When a Fr_{i} (q = 0) center in F7FrY2 (space group Cmmm, #65) (30-atom cell, from the pure elements) is calculated with PBEsol, the E_form is 3.04 eV.

We ran r2SCAN on a Ca_{i} (q = 0) center in Ca2Si2SrZn2 (space group R-3m, #166) (28-atom cell, from the pure elements) and found that its E_form is 1.90 eV.